r2SCAN meta-GGA predicts that Cu2Au6Ga (space group P4_2/mnm) has a DOS at E_F of 0.30 per eV per atom.
r2SCAN meta-GGA predicts that YMgPd4Zn2 (space group R-3m) has a DOS at E_F of 0.42 per eV per atom.
r2SCAN meta-GGA predicts that Ac2Al3Si (space group Pmm2) has a DOS at E_F of 0.38 per eV per atom.
r2SCAN meta-GGA predicts that La2PtCu3Al4 (space group P-4m2) has a DOS at E_F of 0.66 per eV per atom.
r2SCAN meta-GGA predicts that YTa2B6 (space group P6/mmm) has a DOS at E_F of 0.21 per eV per atom.
r2SCAN meta-GGA predicts that Pd5AgTe (space group P4/mmm) has a DOS at E_F of 0.38 per eV per atom.
r2SCAN meta-GGA gives Fe2Pd5Au2 (space group C2/m) a DOS at E_F of 0.57 per eV per atom.
r2SCAN meta-GGA gives CrFeNi2 (space group P4/mmm) a DOS at E_F of 0.58 per eV per atom.
r2SCAN meta-GGA gives Fe2Co5 (space group C2/m) a DOS at E_F of 0.70 per eV per atom.
r2SCAN+rVV10 gives MnRhBi3 (space group Cmmm) a DOS at E_F of 0.38 per eV per atom.
r2SCAN+rVV10 predicts that KTc2Cl11 (space group P-1) has a DOS at E_F of 0.50 per eV per atom.
r2SCAN meta-GGA predicts that VWMoCr (space group F-43m) has a DOS at E_F of 0.62 per eV per atom.
r2SCAN meta-GGA gives LaTiPd6 (space group P4/mmm) a DOS at E_F of 0.25 per eV per atom.
r2SCAN meta-GGA predicts that α-YbPdSn has a DOS at E_F of 1.07 per eV per atom.
r2SCAN meta-GGA gives Ti2PtAs2 (space group P6_3/mmc) a DOS at E_F of 0.34 per eV per atom.
r2SCAN meta-GGA gives Ba2Sn8Sb (space group P-1) a DOS at E_F of 0.42 per eV per atom.
r2SCAN meta-GGA gives BaPtZn2 (space group R-3m) a DOS at E_F of 0.46 per eV per atom.
r2SCAN meta-GGA gives Cr4Mn5Al (space group P4/mmm) a DOS at E_F of 0.61 per eV per atom.
r2SCAN meta-GGA predicts that TaMo5 (space group P4/mmm) has a DOS at E_F of 0.50 per eV per atom.
r2SCAN meta-GGA gives Cr3Mn2N (space group P41) a DOS at E_F of 0.34 per eV per atom.
r2SCAN meta-GGA predicts that La2CoGa (space group Cmcm) has a DOS at E_F of 0.65 per eV per atom.
r2SCAN meta-GGA predicts that Cu2Te2Se (space group P-1) has a DOS at E_F of 0.22 per eV per atom.
r2SCAN+U predicts that CsK2YbCr2O8 (space group Cm) has a DOS at E_F of 0.27 per eV per atom.
r2SCAN meta-GGA predicts that La2GeSi (space group Pmc2_1) has a DOS at E_F of 0.72 per eV per atom.